Q: What does PBE give for CdAlGaS₄ (space group P2, No. 3)?
A: The theoretical widest gap near the Fermi level is 2.402 eV and the theoretical gap between filled and empty levels is 2.402 eV.

Task: estimate the r2SCAN result for the (010) surface of HfTiSi2 (space group P21/m) (9.3 Å film).
Answer: work function 3.7 eV